Computed values

[GGA-PBEsol] Cu₃CoSc₄ (space group P4/mmm), (001) biaxial strain, ε = -3.6%: mean density of states in a window of roughly ±0.2 eV centred on EF = 0.734 states/eV per atom, electron spin polarization in an energy window around EF = 1.16 %, magnetocrystalline anisotropy energy E_MCA (positive favors an easy axis) = 0.000 meV per atom, E_MCA/V (easy axis positive) = 0.003 MJ/m³, M_orb for the most magnetic atomic species = 0.022 Bohr magnetons, mean in-plane stress (negative in compression) = -4.847 GPa
[r2SCAN+SOC] Ti2InAl (space group P4/mmm), +1.6% biaxial strain in the (100) plane: mean density of states in a window of roughly ±0.2 eV centred on EF = 0.749 states/eV per atom, avg. Fermi velocity vF = 3.383 10⁵ m/s, energy difference ΔE with respect to the unstrained lattice = 6.569 meV per atom, mean in-plane stress (negative in compression) = 3.592 GPa